Calculated properties

FeCrSb (F-43m) | DFT (r2SCAN) | CIE 1976 lightness: 71 | color coordinate a*: -2 | CIELAB b* (+ yellow, − blue): -4 | C*ab: 5
Zn2Pd2CaBa (P-3m1) | DFT (r2SCAN) | CIE 1976 lightness: 83 | color coordinate a*: -5 | CIELAB b* (+ yellow, − blue): 8 | C*ab: 10
CoFe2B2 (Immm) | DFT (r2SCAN) | CIE 1976 lightness: 79 | color coordinate a*: 1 | CIELAB b* (+ yellow, − blue): 4 | C*ab: 4
SnGa2Y (P4/mmm) | DFT (r2SCAN) | CIE 1976 lightness: 88 | color coordinate a*: -2 | CIELAB b* (+ yellow, − blue): 1 | C*ab: 2
Ni9FeGe2 (P4/mmm) | DFT (r2SCAN) | CIE 1976 lightness: 86 | color coordinate a*: 0.00 | CIELAB b* (+ yellow, − blue): 5 | C*ab: 5
Ga2CuPd4Ca (R-3m) | DFT (r2SCAN) | CIE 1976 lightness: 79 | color coordinate a*: 0.00 | CIELAB b* (+ yellow, − blue): 6 | C*ab: 6
NiMnZrSi2 (I-4m2) | DFT (r2SCAN) | CIE 1976 lightness: 75 | color coordinate a*: 2 | CIELAB b* (+ yellow, − blue): 2 | C*ab: 3
MnCr3 (P4/mmm) | DFT (r2SCAN) | CIE 1976 lightness: 71 | color coordinate a*: 1 | CIELAB b* (+ yellow, − blue): -3 | C*ab: 3
Ga6IrRh5 (Immm) | DFT (r2SCAN) | CIE 1976 lightness: 74 | color coordinate a*: -3 | CIELAB b* (+ yellow, − blue): -1 | C*ab: 3
Sn3Au2Sr2 (Cmcm) | DFT (r2SCAN) | CIE 1976 lightness: 78 | color coordinate a*: -3 | CIELAB b* (+ yellow, − blue): 0.00 | C*ab: 3
Pd8La3Sr (P3m1) | DFT (r2SCAN) | CIE 1976 lightness: 78 | color coordinate a*: 0.00 | CIELAB b* (+ yellow, − blue): 1 | C*ab: 1
RuScSrO6 (P312) | DFT (r2SCAN) | CIE 1976 lightness: 64 | color coordinate a*: 2 | CIELAB b* (+ yellow, − blue): 0.00 | C*ab: 2